crystal	symmetry	functional	result
calcium magnesium tin oxide CaMgSn2O6	Imm2	rigid-ion Morse (force field)	average volume per atom 12 A^3/atom
antifluorite Li2Te	-	r2SCAN+D3(BJ)	low-frequency dielectric constant 8